Calculated properties

| crystal | space group | system | theory | remark | result |
|---|---|---|---|---|---|
| glassy In$_{2}$O$_{3}$ | - | In atom (bonded to 7 O at 2.19 to 2.42 Å), quenched structure 4, no defects | r²SCAN with semicore states | such values missed their lab check, which had only other elements; a learned potential made the glass; the sign means little, as η is near 1 | nuclear quadrupole interaction constant C_Q(¹¹⁵In) 169 MHz |
| alpha-Al$_{2}$O$_{3}$ | R$\bar{3}$c, #167 | C$_{\mathrm{Al}}$–Ga$_{\mathrm{Al}}$, C1 geometry, q = +1 | r²SCAN | - | average C–O bond length over 3 bonds to the defect C 1.298 Å; net integrated spin magnetization 0 μ_B |
| clean (100) surface of silicon with p(2×2) ordering of buckled dimers | - | surface Si atom (bonded to 3 Si, and to Mg of the adsorbate; level with the adsorbate-free surface's top heavy atom; one of 2 alike) beside intact adsorbed MgCp2, coverage 0.85 × 10¹⁴ cm⁻² | r²SCAN on r²SCAN+rVV10 geometries | partly dissociated, with a bond stretched by over 18% | Si Bader charge (ground state) -0.21 e; final-state partial charge on Si from Bader analysis, including the charge of the core hole -1.30 e |
| Mn–Ni pair (neutral atoms, isolated) | - | energies in the center-of-mass system, collision at zero impact parameter, lowest state found | scalar-relativistic PBE0 | not checked against measurements | apsis of the collision at 1 eV 1.709 Å; apsis of the collision at 3 eV 1.580 Å; apsis of the collision at 10 eV 1.380 Å; apsis of the collision at 30 eV 1.158 Å; apsis of the collision at 100 eV 0.919 Å; apsis of the collision at 300 eV 0.711 Å |